DFT results

DFT-r2SCAN predicts that interstitial O at the Σ3 (111)[1-10] symmetric tilt grain boundary in diamond-cubic Si (most stable interstitial site, charge 0, one solute atom per 1.16 nm²) (remark: not checked against measurements) has a segregation energy relative to an interstitial site in bulk Si (negative = favorable segregation) of -0.03 eV.